Simulation summary

With PBEsol, we obtain for monoclinic (P21/c) ZrO2 with Ho on 6.25% of the cation sites and compensating vacancies on 1.56% of the O sites (stress-free, one quasi-random Zr30Ho2O63 cell) (remark: not checked against measurements) an energy relative to the polar Pca21 phase of -44.2 meV per formula unit.